Simulation summary

hybrid DFT (HSE06) gives Au substituting for Al (Au(Al)) in wurtzite AlN (space group P63mc, hexagonal) (N↑ − N↓ equivalent to 2 μB at q = 0 and 1 μB at q = -1) a mass-weighted displacement ΔQ between charge states 0 and -1 of 1.87 amu^½ Å and a largest atom displacement on changing charge state, 0/-1 of 0.11 Å.
HISS predicts that the Al-Ge pair (Al(Si)–Ge(Si)) in 4H-SiC (both defect sites at hexagonal (h) Si positions, net magnetization 1 μB in charge state 0 and 0 μB in charge state -1) (remark: the pair isn't bound at some charges) has a mass-weighted displacement ΔQ between charge states 0 and -1 of 0.85 amu^½ Å and a largest atom displacement on changing charge state, 0/-1 of 0.09 Å.